Computed values

PdNi2 (space group P-3m1, No. 164), (10-10)-oriented surface, 9.1 Å thick layer by DFT (PBE) -> WF 4.81 eV